DFT results

Crystal	Case	Functional	Remark	Result
hydroxylated (-111) surface of monoclinic HfO2 with terminal and bridging OH coverages of 2.3 and 2.3 nm⁻², respectively	HfCl4 adsorbed on a full inhibitor layer of aniline (bound by aniline + OH* → C6H6N* + H2O; 4.6 per nm²), less one molecule per cell,, surface cell area 1.31 nm²	transition-state theory on ωB97M-V//r2SCAN+rVV10	not checked against measurements; with estimated vibrations	Arrhenius activation energy of molecular desorption (250 °C) 0.67 eV; log10 of the rate constant of molecular desorption in s⁻¹ (150 °C) 10.4; log10 of the rate constant of molecular desorption in s⁻¹ (250 °C) 11.9; log10 of the rate constant of molecular desorption in s⁻¹ (350 °C) 13.0
bare TiN(100)	reaction C4H4N* + H2 → pyrrole + H* at a full inhibitor layer of pyrrole (bound by pyrrole → C4H4N* + ½ H2; 3.9 per nm²), 1.78 nm² cell	r2SCAN+rVV10	-	Bader charge of the reacting N atom at the transition state -1.24 e; Bader charge of the reacting C atom at the transition state 0.26 e
amorphous SiO2 film surface with an areal OH density of 4.1/nm²	reaction C10H23OSi* + H* → C10H24OSi at a full inhibitor layer of (dimethylamino)dimethyl(octyl)silane (bound by SiMe2(nOct)(NMe2) + H* → SiC10H23* + C2H7N; 2.8 per nm²), surface cell area 1.45 nm²	r2SCAN+rVV10	an unconfirmed saddle; one patch of a glass that a learned potential made; the slab has a lower form	Bader charge of the reacting Si atom at the transition state 3.33 e; Bader charge of the reacting H atom at the transition state 0.67 e